According to HSE06, Ta substituting for Ti in Ti2NbSn (space group P4/mmm) (1 in 16) has a density of states within about 0.4 eV of the Fermi level of 0.618 states/eV per atom.